Formula & Method & Remark & Activation energy (E$_a$) relative to the adsorbed reactant state [eV] \\
\hline
CCHCHCHO* dissociation to CCHCCHO* + H* at the (321) surface of molybdenum & RPBE//rev-vdW-DF2 & - & 0.31 \\
Ru–CH$_2$CHCHCH bond cleavage in adsorbed Ru(CH$_2$CHCHCH), giving Ru* + CH$_2$CHCHCH*, on Ru(10$\bar{1}$1) & RPBE//rev-vdW-DF2 & the barrier may be too low, as DFT didn't follow the whole path & 0.94 \\